Formula & Space group & Theory & Remark & r2SCAN+U anisotropy ratio (max/min) of the lattice thermal conductivity at 300 K & Smallest principal value of the r2SCAN+U lattice thermal conductivity tensor at 300 K [W/(m·K)] & Tr(κ$_{ph}$)/3 at 300 K from the phonon Boltzmann equation at the r2SCAN+U level [W/(m·K)] \\
\hline
LaCrSbO$_6$ & Cc, no. 9 & Boltzmann equation in r²SCAN+U & without scattering by spins & 1.23 & 3.98 & 4.51 \\
CoO2 & C2/m & Boltzmann equation in r²SCAN+U & without scattering by spins & 4.48 & 26.13 & 58.44 \\